Simulation summary

## Sn(OMe)4 adsorbed on α-cristobalite SiO2(101) with 4.9 single silanols per nm², coverage 0.61 per nm², intact
HSE06-D3//r2SCAN+rVV10 results
remark: the same calculation in r2SCAN+rVV10 missed its lab check
adsorption energy E_ads (negative = exothermic): -1.60 eV